DFT results

tetragonal tantalum niobium sulfide TaNbS (P4/nmm)
functional: r²SCAN
calculated energy band gap: 0.0 eV

cubic Rb₂SnBr₆
functional: r2SCAN+rVV10
calculated energy band gap: 1.6 eV

cubic TiTcPtAl intermetallic (F4̄3m)
functional: r²SCAN
calculated energy band gap: 0.3 eV

tetragonal Bi₂AmO₄At (P4/mmm)
functional: r²SCAN
calculated energy band gap: 0.0 eV

monoclinic strontium osmium oxide SrOsO₃ (C2/m)
functional: HSE06
calculated energy band gap: 2.3 eV

rhombohedral Fr₂UTe₃O₁₂ (R3̄m)
functional: HSE06
calculated energy band gap: 0.0 eV

monoclinic C₁₀H₁₅N₃O₅ (P2₁)
functional: HSE06
calculated energy band gap: 4.7 eV

tetragonal strontium iridium oxide Sr₂IrO₄ (I4₁/acd)
functional: HSE06
calculated energy band gap: 0.9 eV
experiment: optical gap = 0.3 eV (298 K, approximate value, optical conductivity)

cubic MgPd₂Pt intermetallic (Fm3̄m)
functional: r²SCAN
calculated energy band gap: 0.0 eV

Rb3Bi3SnS8 (R-3m)
functional: HSE06
calculated energy band gap: 1.9 eV

NbPd5As (P4/mmm)
functional: r²SCAN
calculated energy band gap: 0.0 eV

orthorhombic MgB₁₂C₂
functional: GW (G0W0@r2SCAN)
calculated energy band gap: 3.2 eV